The band of the O-H stretch of OH bonded to Zr (the 2nd highest in wavenumber of 3 such; one mode per cell) at the reacting site before the step Zr-O-H* + HfCl4 → Zr-O-HfCl3* + HCl (earlier: ZrCl4 binds at O-H and loses Cl as HCl, then H2O replaces the grafted group's Cl with OH, releasing HCl (three times)) on SiO2(101) (α-cristobalite, 4.9 single silanols/nm²) (simulation cell of 1.6 nm²) was studied in PBEsol (remark: such values missed their lab check in r2SCAN+rVV10), where its harmonic vibrational frequency equals 3742 cm^-1.